Relaxed structures from a DFT study of an extra Ar atom in amorphous Ti37Al27C36

They can include metastable forms, forms that only their symmetry keeps from distorting, and reference structures, such as a clean host or a free molecule. Many lattices were held, and may come from another functional. Learned potentials proposed many of the starting structures, and made any amorphous part.

A cell of the glass with one added Ar atom (30 Al, 1 Ar, 40 C and 40 Ti atoms), relaxed in r2SCAN:
111
Lattice="11.2865 0.076 -0.1078 0.0751 11.1126 0.0638 -0.1044 0.0649 10.8659" pbc="T T T"
C 4.539 5.083 0.013
C 4.072 8.266 0.015
C 1.591 0.401 0.083
Ti 1.386 2.528 0.176
Ti 2.172 9.269 0.155
C 6.453 9.453 0.348
C 1.311 4.741 0.38
Ti 6.753 4.912 0.416
Ti 9.297 1.434 0.617
Ti 6.415 0.342 0.689
C 10.039 10.638 0.68
Ti 10.43 4.494 0.786
Al 3.266 6.724 0.78
Ti 10.686 8.588 1.025
Al 3.409 0.629 1.183
C 1.357 7.515 1.18
Al 3.164 4.104 1.452
C 6.907 6.561 1.628
Al 7.612 8.459 1.596
Ti 4.578 9.074 1.871
Al 5.911 2.554 2.013
C 10.278 2.909 2.041
Ti 0.655 10.96 2.018
C 7.931 1.3 2.158
Al 8.834 6.103 2.213
C 2.676 10.098 2.158
Ti 1.224 5.798 2.337
Al 8.281 3.397 2.363
Ti 9.116 10.389 2.549
Ti 5.407 5.174 2.624
C 3.417 5.84 2.564
Al 0.861 2.832 2.848
C 4.093 7.253 2.98
C 10.949 9.284 2.961
Ti 1.723 8.488 3.082
Al 4.981 0.398 3.469
Ti 9.899 1.563 3.603
C 0.626 0.864 3.69
Ti 6.485 7.191 3.716
Ti 10.133 4.444 3.945
Al 6.851 9.83 3.903
Al 10.583 7.589 3.96
Ti 7.345 1.434 4.157
Ar 3.702 3.229 4.19
C 8.872 6.482 4.184
C 1.156 6.648 4.207
Ti 2.574 11.138 4.192
C 8.619 3.117 4.508
C 8.724 10.799 4.51
Ti 3.549 6.017 4.62
C 5.706 5.479 4.747
Ti 11.077 10.175 4.811
Ti 4.144 8.686 4.865
C 1.95 9.397 5.057
Al 1.153 4.846 5.164
Ti 7.66 4.95 5.166
C 6.255 8.494 5.32
Al 0.737 1.889 5.354
Ti 8.306 8.368 5.66
C 4.449 10.506 5.695
C 2.509 1.269 5.869
Ti 1.445 7.692 5.985
C 10.518 8.264 5.96
Ti 4.667 1.288 6.083
C 10.735 4.765 6.067
Al 9.77 6.403 6.122
Al 8.606 0.102 6.335
Al 5.342 4.223 6.287
C 3.582 7.221 6.33
Ti 9.858 2.908 6.431
Ti 5.716 6.875 6.498
Al 7.181 2.511 6.827
C 7.934 6.48 6.842
Ti 2.639 10.393 6.85
Ti 6.032 9.751 6.963
Al 2.906 5.435 7.14
C 2.789 1.424 7.236
Al 11.154 0.517 7.293
C 8.105 9.617 7.525
Ti 10.105 9.242 7.791
Al 3.882 3.021 8.009
Al 0.135 5.098 7.997
Al 1.237 2.688 8.12
Ti 8.154 4.968 8.26
Al 7.53 7.799 8.322
C 1.592 6.489 8.407
Ti 3.634 7.759 8.402
C 5.595 8.266 8.397
Al 1.302 8.6 8.435
Al 9.022 1.234 8.605
Al 5.904 0.967 8.729
Al 5.29 5.157 8.922
C 2.886 9.726 8.884
Ti 2.734 0.729 9.292
Al 10.247 3.319 9.342
C 10.029 5.367 9.417
C 2.653 2.819 9.622
C 7.081 6.011 9.578
Ti 2.615 4.856 9.692
Ti 4.814 9.868 9.75
C 0.029 8.888 9.832
C 10.055 8.3 9.852
C 7.652 0.861 9.969
Al 7.28 2.831 9.965
Al 11.198 11.024 10.012
Ti 8.332 9.894 10.178
C 4.588 0.733 10.333
Ti 0.447 6.642 10.258
Ti 8.815 6.802 10.448
Ti 5.874 7.563 10.536
Ti 4.517 2.845 10.569

A cell of the glass after its guest was taken out (30 Al, 40 C and 40 Ti atoms), relaxed in r2SCAN:
110
Lattice="11.2865 0.076 -0.1078 0.0751 11.1126 0.0638 -0.1044 0.0649 10.8659" pbc="T T T"
C 4.596 5.09 0.039
C 4.093 8.29 0.019
C 1.608 0.415 0.08
Ti 2.188 9.292 0.148
Ti 1.417 2.548 0.168
C 1.323 4.734 0.394
Ti 6.796 4.928 0.438
C 6.487 9.522 0.4
Ti 9.311 1.443 0.638
Al 3.276 6.72 0.731
C 10.05 10.648 0.684
Ti 6.41 0.437 0.794
Ti 10.416 4.468 0.763
Ti 10.709 8.611 1.024
Al 3.414 0.659 1.206
C 1.368 7.548 1.163
C 6.941 6.609 1.617
Al 7.64 8.479 1.62
Al 3.124 4.011 1.67
Ti 4.586 9.095 1.877
Ti 0.668 10.972 2.034
C 10.284 2.934 2.064
C 8.018 1.256 2.217
Al 8.837 6.099 2.202
C 2.689 10.133 2.176
Al 5.509 2.607 2.321
Al 8.174 3.342 2.33
Ti 1.209 5.839 2.299
Ti 5.322 5.245 2.523
C 3.363 5.91 2.523
Ti 9.124 10.402 2.563
Al 0.89 2.802 2.898
C 4.084 7.298 2.961
C 10.955 9.274 2.972
Ti 1.746 8.502 3.09
Al 4.969 0.323 3.595
Ti 9.889 1.575 3.624
C 0.594 0.858 3.736
Ti 6.451 7.186 3.695
Ti 10.128 4.441 3.917
Al 10.601 7.561 3.968
Al 6.89 9.817 3.958
Ti 2.472 0.062 4.167
Ti 7.324 1.445 4.189
C 8.898 6.415 4.188
C 1.174 6.619 4.207
C 8.607 3.14 4.474
C 8.77 10.808 4.536
Ti 3.49 6.038 4.558
C 5.657 5.489 4.69
Ti 11.066 10.153 4.822
Al 5.023 3.612 4.926
Ti 4.133 8.67 4.875
Al 1.234 4.73 5.074
C 1.943 9.397 5.074
Ti 7.601 4.949 5.186
C 6.245 8.444 5.339
Al 0.699 1.896 5.402
C 4.427 10.512 5.644
Ti 8.307 8.277 5.676
C 2.529 1.372 5.879
C 10.821 4.676 6.033
Ti 1.45 7.668 5.993
C 10.513 8.204 5.973
Al 9.786 6.302 6.102
Ti 4.686 1.255 6.171
C 3.6 7.166 6.327
Ti 9.647 2.944 6.371
Al 8.62 11.184 6.432
Ti 5.696 6.773 6.467
C 7.93 6.42 6.827
Ti 2.636 10.411 6.853
Al 6.792 2.898 7.034
Ti 6.026 9.703 6.97
Al 2.921 5.409 7.114
Al 11.078 0.562 7.319
C 2.827 1.477 7.251
C 8.107 9.564 7.527
Ti 10.112 9.201 7.788
Al 4.013 3.083 7.956
Al 0.201 5.09 7.969
Al 1.329 2.705 8.145
Ti 8.223 4.955 8.306
Al 7.529 7.755 8.317
C 1.654 6.478 8.411
Ti 3.663 7.763 8.406
C 5.614 8.253 8.425
Al 1.334 8.61 8.43
Al 8.931 1.339 8.576
Al 5.922 0.983 8.775
Al 5.4 5.13 8.932
C 2.914 9.746 8.875
Ti 2.791 0.755 9.304
Al 10.324 3.314 9.315
C 10.091 5.382 9.408
C 2.74 2.839 9.63
C 7.139 6.034 9.608
Ti 2.681 4.854 9.702
C 0.054 8.908 9.821
Ti 4.849 9.893 9.779
C 10.089 8.316 9.855
C 7.651 0.9 9.999
Al 7.298 2.875 10.002
Al 11.205 11.052 10.008
Ti 0.482 6.639 10.244
Ti 8.319 9.915 10.201
C 4.612 0.763 10.386
Ti 8.854 6.837 10.463
Ti 4.531 2.887 10.639
Ti 5.91 7.584 10.569

A cell of the glass after its guest was taken out (30 Al, 40 C and 40 Ti atoms), relaxed in r2SCAN:
110
Lattice="11.2865 0.076 -0.1078 0.0751 11.1126 0.0638 -0.1044 0.0649 10.8659" pbc="T T T"
C 1.588 0.382 0.037
C 4.703 5.004 -0.001
C 4.117 8.284 0.009
Ti 2.19 9.227 0.107
Ti 1.382 2.568 0.172
C 1.154 4.691 0.232
Ti 6.807 4.968 0.366
C 6.531 9.554 0.393
Ti 9.34 1.4 0.641
Al 3.454 6.603 0.617
Ti 10.363 4.492 0.716
C 10.04 10.585 0.707
Ti 6.459 0.466 0.751
Ti 10.728 8.575 1.001
Al 3.364 0.6 1.102
C 1.416 7.481 1.137
Al 7.611 8.424 1.616
C 6.738 6.576 1.682
Ti 4.566 9.146 1.881
C 10.259 2.927 2.007
Ti 0.662 10.903 1.998
Al 3.18 3.108 2.058
C 2.708 10.099 2.124
C 8.056 1.156 2.234
Ti 1.445 5.71 2.174
Al 8.668 6.031 2.168
Al 8.032 3.233 2.29
Ti 5.277 4.898 2.514
C 3.618 6.2 2.515
Ti 9.077 10.336 2.617
Al 0.829 2.77 2.919
C 10.989 9.224 2.938
Al 5.072 1.684 3.057
C 3.995 7.511 3.125
Ti 1.817 8.427 3.054
Ti 9.977 1.546 3.589
Ti 6.252 7.282 3.636
C 0.689 0.777 3.693
Ti 10.122 4.422 3.845
Al 10.656 7.499 3.889
C 8.971 6.372 4.106
C 1.242 6.551 4.114
Ti 2.75 11.123 4.062
Ti 7.479 1.335 4.229
Al 5.944 10.236 4.179
C 8.655 3.074 4.455
Ti 3.518 5.945 4.545
Al 3.212 3.036 4.621
C 5.728 5.491 4.569
C 9.023 10.861 4.596
Ti 11.134 10.12 4.783
Ti 4.034 8.595 4.984
C 1.999 9.389 5.035
Al 1.171 4.759 5.052
Ti 7.662 4.956 5.091
C 6.226 8.473 5.313
Al 0.767 1.702 5.412
Ti 8.301 8.526 5.464
C 4.488 10.489 5.666
C 2.669 1.489 5.814
Al 5.236 4.044 5.856
Ti 1.449 7.613 5.948
C 10.538 8.21 5.891
Ti 4.827 1.281 6.035
C 10.777 4.748 6.002
Al 9.734 6.385 6.032
C 3.603 7.112 6.337
Ti 9.875 2.918 6.383
Ti 5.735 6.773 6.446
Al 8.657 11.205 6.472
C 7.898 6.405 6.74
Ti 2.678 10.513 6.779
Al 7.189 2.631 6.898
Ti 6.05 9.71 6.984
Al 2.959 5.391 7.148
C 2.924 1.488 7.231
Al 11.185 0.459 7.344
C 8.125 9.553 7.46
Ti 10.101 9.122 7.743
Al 0.199 5.131 7.91
Al 1.373 2.723 8.1
Al 4.068 2.995 8.068
Ti 8.226 4.964 8.238
Al 7.558 7.743 8.227
C 1.64 6.498 8.362
Ti 3.672 7.752 8.392
C 5.638 8.242 8.413
Al 1.346 8.669 8.36
Al 9.073 1.29 8.616
Al 5.967 0.979 8.761
C 2.947 9.751 8.8
Al 5.364 5.188 8.898
Ti 2.766 0.737 9.278
Al 10.351 3.349 9.278
C 10.069 5.403 9.308
C 7.159 6.066 9.541
C 2.738 2.833 9.667
Ti 2.641 4.829 9.719
C 10.13 8.31 9.818
C 0.096 8.895 9.798
Ti 4.858 9.894 9.774
C 7.693 0.898 9.985
Al 7.346 2.882 9.958
Al 11.192 11.001 10.024
Ti 0.512 6.637 10.209
Ti 8.338 9.904 10.206
C 4.629 0.761 10.373
Ti 8.907 6.83 10.373
Ti 5.949 7.619 10.513
Ti 4.529 2.888 10.716

A cell of the glass after its guest was taken out (30 Al, 40 C and 40 Ti atoms), relaxed in r2SCAN:
110
Lattice="11.2865 0.076 -0.1078 0.0751 11.1126 0.0638 -0.1044 0.0649 10.8659" pbc="T T T"
C 4.645 5.17 -0.005
C 1.561 0.427 0.108
C 4.071 8.351 0.066
Ti 2.157 9.277 0.143
Ti 1.441 2.645 0.339
C 1.205 4.746 0.281
C 6.464 9.496 0.364
Ti 6.881 4.935 0.469
Ti 9.277 1.432 0.601
Al 3.255 6.699 0.555
Ti 6.4 0.385 0.738
Ti 10.459 4.543 0.748
C 10.023 10.641 0.679
Ti 10.693 8.561 1.049
C 1.325 7.527 1.12
Al 3.34 0.617 1.171
Al 7.596 8.489 1.62
C 6.86 6.59 1.675
C 10.46 2.839 1.913
Ti 4.58 9.235 1.913
Ti 0.622 10.93 2.036
Al 6.11 2.707 2.071
C 7.973 1.35 2.195
Al 8.818 6.153 2.196
C 2.652 10.116 2.18
Al 8.481 3.422 2.324
Ti 5.032 5.286 2.267
Ti 1.405 5.722 2.25
Al 3.42 2.914 2.521
C 3.328 6.444 2.519
Ti 9.095 10.401 2.576
Al 0.887 2.75 3.041
C 10.94 9.232 2.979
C 4.079 7.549 3.136
Ti 1.865 8.387 3.059
Al 4.977 0.639 3.429
Ti 9.917 1.54 3.594
Ti 6.311 7.228 3.641
C 0.563 0.769 3.798
Ti 10.205 4.549 3.953
Al 10.656 7.516 3.974
Al 6.794 9.908 4.003
Ti 2.49 0.077 4.151
Ti 7.371 1.55 4.23
C 8.955 6.407 4.196
C 1.179 6.487 4.199
C 8.717 3.195 4.409
Ti 3.524 6.007 4.543
C 8.732 10.836 4.527
C 5.629 5.47 4.569
Al 5.134 3.534 4.653
Ti 11.116 10.109 4.819
Ti 4.077 8.686 4.991
Al 1.308 4.623 5.112
Ti 7.592 4.962 5.108
C 1.95 9.373 5.079
C 6.234 8.461 5.327
Al 0.646 1.8 5.476
Ti 8.28 8.205 5.632
C 4.414 10.526 5.768
C 2.504 1.416 5.913
C 10.858 4.643 6.049
Ti 1.456 7.607 5.982
C 10.517 8.165 5.979
Ti 4.626 1.291 6.146
Al 9.791 6.264 6.132
Ti 9.597 2.98 6.342
C 3.611 7.09 6.312
Ti 5.703 6.747 6.435
Al 8.616 11.16 6.439
C 7.9 6.396 6.788
Ti 2.596 10.457 6.867
Al 6.715 2.947 6.991
Ti 6.021 9.698 6.978
Al 2.949 5.364 7.122
C 2.791 1.518 7.295
Al 11.019 0.545 7.373
C 8.099 9.532 7.507
Ti 10.075 9.146 7.767
Al 0.235 5.089 7.966
Al 4.034 3.046 8.072
Al 1.341 2.731 8.223
Ti 8.184 4.932 8.295
C 1.648 6.506 8.345
Al 7.492 7.736 8.294
Ti 3.634 7.77 8.346
C 5.585 8.249 8.424
Al 1.315 8.639 8.4
Al 8.861 1.453 8.546
Al 5.872 0.978 8.763
C 2.88 9.768 8.871
Al 5.414 5.14 8.973
Ti 2.75 0.773 9.348
Al 10.345 3.336 9.32
C 10.078 5.393 9.354
C 7.153 6.079 9.599
C 2.724 2.867 9.723
Ti 2.657 4.858 9.703
C 0.041 8.939 9.8
Ti 4.813 9.883 9.761
C 10.096 8.33 9.857
C 7.614 0.911 9.962
Al 7.165 2.872 9.993
Al 11.189 11.065 10.014
Ti 0.473 6.656 10.2
Ti 8.338 9.918 10.207
C 4.583 0.759 10.417
Ti 8.875 6.839 10.404
Ti 5.873 7.569 10.585
Ti 4.463 2.932 10.792

A cell of the glass after its guest was taken out (30 Al, 40 C and 40 Ti atoms), relaxed in r2SCAN:
110
Lattice="11.2865 0.076 -0.1078 0.0751 11.1126 0.0638 -0.1044 0.0649 10.8659" pbc="T T T"
C 1.572 0.388 0.026
C 4.136 8.145 0.007
C 1.03 4.685 0.139
Ti 2.218 9.185 0.067
Ti 1.37 2.566 0.174
C 6.515 9.638 0.378
Ti 9.395 1.438 0.594
Al 4.025 6.157 0.567
Ti 6.479 0.54 0.732
Ti 10.266 4.516 0.695
Ti 6.713 5.003 0.665
C 10.066 10.629 0.673
C 1.223 7.547 1.033
Ti 10.655 8.596 0.999
Al 3.336 0.591 1.05
C 4.867 4.328 1.298
C 7.012 6.809 1.487
Al 7.587 8.646 1.71
Ti 4.576 9.165 1.805
C 10.304 2.989 2.029
Al 3.274 3.327 2.018
Ti 1.45 5.785 2.015
Ti 0.687 10.898 1.985
C 2.699 10.065 2.076
C 8.135 1.204 2.189
Al 8.792 6.162 2.191
Al 8.184 3.282 2.277
C 3.27 6.543 2.414
Ti 9.16 10.428 2.598
Al 0.88 2.787 2.904
C 11.001 9.253 2.917
Ti 1.851 8.351 2.963
Al 4.931 1.317 3.09
C 4.055 7.496 3.084
Ti 5.59 3.919 3.184
C 0.729 0.814 3.649
Ti 9.983 1.585 3.602
Ti 6.296 7.123 3.564
Ti 10.14 4.472 3.852
Al 10.669 7.539 3.883
Ti 7.442 1.393 4.123
C 1.19 6.513 4.082
C 8.921 6.479 4.131
Al 6.019 10.156 4.142
Ti 2.751 11.054 4.053
C 8.658 3.112 4.463
Ti 3.546 5.887 4.457
Al 3.278 3.055 4.609
C 5.755 5.428 4.648
C 8.968 10.837 4.57
Ti 11.187 10.133 4.782
Al 1.173 4.736 5.02
Ti 4.052 8.57 4.958
C 2.013 9.351 5.001
Ti 7.714 4.997 5.178
C 6.248 8.413 5.222
Ti 8.336 8.665 5.346
Al 0.818 1.716 5.385
C 4.506 10.465 5.63
C 2.712 1.51 5.797
Ti 1.475 7.584 5.892
C 10.535 8.285 5.871
Ti 4.843 1.282 5.988
C 10.748 4.813 5.984
Al 9.716 6.477 6.046
Al 5.262 4.08 6.051
C 3.601 7.087 6.276
Al 8.579 0.166 6.367
Ti 9.931 2.937 6.377
Ti 5.741 6.784 6.442
C 7.899 6.399 6.805
Ti 2.694 10.508 6.766
Al 7.238 2.6 6.881
Ti 6.037 9.697 6.938
Al 2.97 5.388 7.096
C 2.937 1.464 7.225
Al 11.195 0.497 7.317
C 8.095 9.611 7.389
Ti 10.073 9.203 7.703
Al 0.127 5.159 7.899
Al 1.351 2.755 8.041
Al 4.023 3.002 8.098
Al 7.58 7.795 8.211
Ti 8.16 4.972 8.311
C 1.591 6.529 8.321
Al 1.314 8.626 8.328
C 5.631 8.217 8.369
Ti 3.678 7.707 8.458
Al 9.06 1.367 8.59
Al 5.978 0.998 8.757
C 2.904 9.716 8.794
Al 5.238 5.23 8.973
Ti 2.726 0.727 9.249
Al 10.366 3.389 9.287
C 9.964 5.444 9.324
Ti 2.372 4.842 9.567
C 7.012 5.957 9.62
C 2.695 2.851 9.658
C -0.017 8.886 9.701
C 9.989 8.343 9.809
Ti 4.817 9.913 9.762
C 7.719 0.944 9.984
Al 7.32 2.938 10.025
Al 11.204 10.98 9.977
Ti 0.336 6.701 10.154
Ti 8.321 9.971 10.187
C 4.613 0.77 10.327
Ti 8.721 6.855 10.469
Ti 6.048 7.733 10.504
Ti 4.523 2.84 10.705

A cell of the glass after its guest was taken out (30 Al, 40 C and 40 Ti atoms), relaxed in r2SCAN:
110
Lattice="11.2865 0.076 -0.1078 0.0751 11.1126 0.0638 -0.1044 0.0649 10.8659" pbc="T T T"
C 1.603 0.331 -0.01
C 4.607 4.969 0.003
Ti 1.35 2.478 0.118
Ti 2.211 9.197 0.085
C 1.079 4.62 0.23
C 6.545 9.628 0.335
Ti 6.645 5.058 0.547
Ti 6.483 0.509 0.74
Ti 9.405 1.434 0.664
Al 3.594 6.601 0.706
C 10.074 10.596 0.686
Ti 10.314 4.483 0.766
Al 3.379 0.54 1.03
Ti 10.745 8.581 0.984
C 1.512 7.394 1.127
C 6.957 6.811 1.478
Al 7.583 8.625 1.688
Ti 4.567 9.189 1.84
Al 3.083 2.945 2.034
Ti 0.693 10.9 1.977
Ti 1.478 5.617 2.15
C 2.699 10.081 2.099
C 8.077 1.157 2.242
C 10.093 3.009 2.161
Al 8.707 6.112 2.194
Al 7.96 3.235 2.28
C 3.936 6.193 2.601
Ti 9.168 10.377 2.59
Al 0.714 2.712 2.837
Ti 5.081 4.484 2.829
C 11.03 9.205 2.914
Al 5 1.537 3.042
Ti 1.835 8.396 3.03
C 4.002 7.538 3.136
Ti 6.136 7.151 3.525
C 0.655 0.777 3.68
Ti 9.918 1.529 3.678
Ti 10.075 4.393 3.901
Al 10.698 7.461 3.862
Ti 2.755 11.121 4.038
C 8.974 6.385 4.108
C 1.289 6.522 4.094
Al 5.911 10.19 4.125
Ti 7.426 1.261 4.175
Al 3.229 3.072 4.599
Ti 3.493 5.933 4.604
C 9.008 10.771 4.59
C 8.567 2.998 4.7
C 5.711 5.451 4.65
Ti 11.191 10.112 4.76
Ti 4.034 8.593 4.999
C 2.008 9.375 5.018
Al 1.155 4.745 5.069
Ti 7.653 4.984 5.115
C 6.248 8.425 5.212
Ti 8.366 8.725 5.289
Al 0.812 1.716 5.391
C 4.504 10.477 5.669
C 2.714 1.487 5.765
C 10.532 8.236 5.834
Ti 1.438 7.619 5.939
Ti 4.848 1.268 6.033
Al 5.242 4.053 5.987
C 10.757 4.849 6.017
Al 9.666 6.454 6.031
Al 8.671 0.116 6.397
Ti 5.744 6.786 6.432
C 3.596 7.118 6.36
Ti 10.056 2.98 6.475
Al 7.337 2.597 6.611
C 7.862 6.316 6.795
Ti 2.678 10.512 6.755
Ti 6.104 9.711 6.901
C 2.921 1.486 7.193
Al 2.954 5.404 7.194
Al 11.185 0.464 7.344
C 8.162 9.546 7.364
Ti 10.122 9.119 7.715
Al 0.14 5.174 7.936
Al 1.349 2.731 8.034
Al 4.029 2.997 8.059
Al 7.595 7.751 8.191
Ti 8.188 4.929 8.335
C 1.627 6.477 8.429
Ti 3.713 7.78 8.392
C 5.675 8.281 8.357
Al 1.351 8.624 8.37
Al 9.005 1.453 8.577
Al 6.012 1.112 8.741
C 2.943 9.742 8.785
Al 5.33 5.199 8.943
Ti 2.75 0.729 9.232
Al 10.376 3.379 9.342
C 10.004 5.418 9.358
C 2.689 2.818 9.644
C 7.095 6.036 9.585
Ti 4.87 9.958 9.716
Ti 2.589 4.818 9.768
C 10.075 8.298 9.819
C 0.072 8.845 9.79
C 7.721 0.97 9.996
Al 11.195 10.968 9.988
Al 7.388 2.956 10.184
Ti 0.446 6.614 10.224
Ti 8.376 9.973 10.206
C 4.647 0.797 10.313
Ti 8.801 6.858 10.473
Ti 6.017 7.727 10.484
Ti 4.507 2.883 10.685
C 4.056 8.343 10.838

A cell of the glass with one added Ar atom (30 Al, 1 Ar, 40 C and 40 Ti atoms), relaxed in r2SCAN:
111
Lattice="11.2865 0.076 -0.1078 0.0751 11.1126 0.0638 -0.1044 0.0649 10.8659" pbc="T T T"
C 1.533 0.371 -0.01
C 4.61 5.109 -0.014
Ti 2.123 9.258 0.083
Ti 1.297 2.535 0.289
C 1.136 4.669 0.269
Ti 6.838 4.969 0.314
C 6.378 9.498 0.283
Al 3.205 6.697 0.544
Ti 9.278 1.415 0.608
Ti 6.375 0.363 0.667
C 9.975 10.584 0.658
Ti 10.472 4.377 0.756
Al 3.28 0.577 1.046
Ti 10.68 8.57 1.021
C 1.294 7.505 1.113
C 10.891 2.357 1.557
C 6.853 6.605 1.572
Al 7.386 8.58 1.634
Al 6.719 2.75 1.85
Ti 4.503 9.157 1.833
Ti 0.523 11.085 1.925
Ti 5.052 5.34 2.132
C 2.613 10.09 2.08
C 8.054 1.222 2.208
Ti 1.376 5.719 2.248
Al 8.796 6.507 2.202
Al 3.373 3.012 2.374
C 3.308 6.351 2.53
Ti 9.047 10.359 2.556
C 10.97 9.288 2.906
Ti 1.771 8.415 3.004
Al 4.95 1 3.058
Al 0.953 2.724 3.066
C 4.047 7.471 3.105
Ar 9.197 4.131 3.233
Ti 9.887 1.521 3.548
Ti 6.444 7.212 3.694
C 0.57 0.754 3.756
Al 10.58 7.623 3.922
Al 6.121 9.981 3.977
Ti 2.619 11.142 4.021
Al 5.481 3.402 4.073
C 1.05 6.548 4.147
Ti 7.344 1.23 4.173
C 8.676 6.902 4.163
C 9.016 10.768 4.54
C 5.808 5.407 4.609
Ti 3.585 5.876 4.574
Ti 11.146 10.177 4.747
Ti 4.031 8.614 4.934
C 1.98 9.375 4.999
Al 0.716 4.782 5.059
C 8.632 2.301 5.289
Ti 2.924 3.168 5.346
Ti 7.814 5.128 5.281
C 6.235 8.479 5.289
Ti 8.322 8.838 5.324
Al 0.707 1.651 5.464
C 4.499 10.52 5.498
C 2.628 1.239 5.757
Ti 1.408 7.636 5.907
C 10.534 8.388 5.91
Ti 4.863 1.318 6.005
Al 9.624 6.683 6.124
C 10.354 4.935 6.151
Al 8.715 0.305 6.295
C 3.552 7.075 6.285
Al 5.294 4.31 6.353
Ti 5.725 6.92 6.496
Ti 10.05 2.995 6.572
Ti 2.671 10.46 6.735
Al 7.279 2.597 6.768
C 7.805 6.442 6.842
Ti 6.024 9.819 6.877
C 2.919 1.506 7.137
Al 2.78 5.376 7.095
C 8.088 9.728 7.408
Al -0.022 0.38 7.518
Ti 10.006 9.227 7.762
Al 1.322 2.801 8.028
Al -0.009 5.184 7.981
Al 4.014 2.953 8.074
Al 7.526 7.862 8.232
Ti 8.215 4.973 8.288
C 1.509 6.487 8.321
Ti 3.592 7.76 8.306
C 5.575 8.316 8.337
Al 1.253 8.661 8.335
Al 9.032 1.163 8.642
Al 5.948 0.954 8.681
C 2.853 9.758 8.78
Al 5.286 5.224 8.918
Ti 2.652 0.752 9.235
Al 10.257 3.307 9.331
C 10.007 5.365 9.502
C 7.093 6.098 9.499
C 2.667 2.845 9.618
Ti 2.584 4.834 9.743
Ti 4.76 9.898 9.672
C 10.035 8.293 9.844
C 0.003 8.866 9.777
Al 7.3 2.854 9.915
C 7.603 0.871 9.959
Al 11.134 10.963 10.001
Ti 0.425 6.623 10.204
Ti 8.324 9.911 10.219
C 4.556 0.771 10.308
Ti 8.793 6.821 10.446
Ti 5.838 7.611 10.474
Ti 4.46 2.889 10.746
C 3.918 8.381 10.828

A cell of the glass after its guest was taken out (30 Al, 40 C and 40 Ti atoms), relaxed in r2SCAN:
110
Lattice="11.2865 0.076 -0.1078 0.0751 11.1126 0.0638 -0.1044 0.0649 10.8659" pbc="T T T"
C 4.632 5.122 -0.004
C 4.051 8.318 0.027
Ti 2.139 9.265 0.106
Ti 1.325 2.543 0.273
C 1.146 4.675 0.289
Ti 6.837 4.944 0.293
C 6.449 9.505 0.38
Ti 9.267 1.428 0.564
Al 3.223 6.691 0.581
C 9.958 10.612 0.63
Ti 6.388 0.402 0.658
Ti 10.457 4.32 0.804
Ti 10.662 8.631 0.999
Al 3.285 0.59 1.051
C 1.299 7.533 1.128
C 10.869 2.375 1.538
C 6.931 6.582 1.548
Al 7.604 8.462 1.619
Al 6.918 2.859 1.89
Ti 4.537 9.172 1.873
Ti 0.514 11.12 1.919
C 2.635 10.114 2.099
C 8.061 1.231 2.19
Ti 5.097 5.341 2.174
Ti 1.323 5.762 2.242
Al 8.74 5.937 2.305
Al 3.344 3.037 2.41
C 3.317 6.3 2.541
Ti 9.032 10.417 2.576
C 10.929 9.333 2.899
Al 5.012 1.069 2.983
Al 0.899 2.845 3.048
Ti 1.723 8.468 3.014
C 4.042 7.444 3.107
Ti 9.881 1.718 3.486
C 0.574 0.816 3.723
Ti 6.438 7.213 3.675
Al 10.502 7.619 3.83
Ti 2.53 0.047 3.971
Al 5.43 3.398 4.076
C 1.021 6.597 4.127
C 8.675 6.751 4.131
Al 6.047 10.07 4.119
Ti 7.411 1.318 4.195
C 5.799 5.392 4.573
Ti 3.533 5.852 4.574
C 8.974 10.903 4.574
Ti 11.073 10.221 4.734
Ti 4.006 8.588 4.944
C 8.565 2.814 5.002
Al 0.685 4.803 4.984
C 1.947 9.396 4.998
Ti 7.843 4.99 5.133
C 6.22 8.455 5.294
Ti 8.288 8.755 5.341
Al 0.705 1.664 5.44
Ti 2.91 3.163 5.417
C 4.483 10.476 5.58
C 2.628 1.227 5.778
C 10.478 8.376 5.843
Ti 1.34 7.667 5.897
Ti 4.885 1.283 6.011
Al 9.606 6.631 6.05
C 10.452 4.967 6.18
C 3.533 7.078 6.287
Al 8.577 0.149 6.399
Ti 10.045 3.064 6.439
Al 5.289 4.292 6.359
Ti 5.735 6.868 6.464
Al 7.313 2.593 6.678
C 7.811 6.39 6.805
Ti 2.657 10.445 6.755
Ti 6.01 9.735 6.943
Al 2.769 5.386 7.103
C 2.91 1.486 7.161
Al 11.185 0.462 7.365
C 8.077 9.598 7.434
Ti 10.039 9.168 7.726
Al 1.342 2.792 8.035
Al 0.016 5.21 8.01
Al 4.042 2.937 8.098
Al 7.533 7.772 8.242
Ti 8.219 4.967 8.276
Ti 3.607 7.729 8.318
C 1.526 6.485 8.361
C 5.58 8.244 8.381
Al 1.277 8.643 8.364
Al 9.012 1.303 8.587
Al 5.918 0.928 8.68
C 2.877 9.738 8.802
Al 5.279 5.279 8.906
Ti 2.703 0.746 9.247
Al 10.319 3.326 9.314
C 10.006 5.347 9.522
C 7.125 6.093 9.51
C 2.701 2.85 9.634
Ti 4.793 9.861 9.722
Ti 2.592 4.839 9.754
C 10.024 8.266 9.841
C -0.017 8.865 9.77
C 7.603 0.87 9.902
Al 7.244 2.848 9.877
Al 11.138 10.973 9.977
Ti 0.435 6.63 10.241
Ti 8.299 9.905 10.196
C 4.566 0.758 10.332
Ti 8.806 6.801 10.516
Ti 5.871 7.592 10.548
C 1.434 0.447 10.85
Ti 4.48 2.909 10.801
